In3Ga2P2As3 (space group R3m) was studied in SevenNet-l3i5 (machine-learned potential), where its enthalpy of formation equals -0.26 eV per atom.

Within DFT (LDA), a Ga dopant on a Sn site in Ti₆BSn₂ (space group No. 189) (1 of 6 replaced) is found to have a density of states N(E) averaged over approximately EF ± 0.4 eV of 0.885 states/eV per atom.

Within DFT-PBE, the (11-20) surface plane of L11 PtCo (5.4 Å slab) is found to have an electron work function of 4.87 eV.

Within PET-OMat-S (machine-learned potential), the (110) surface plane of rock salt LiCl (7.2 Å slab) is found to have a surface energy σ of 0.28 J m-2.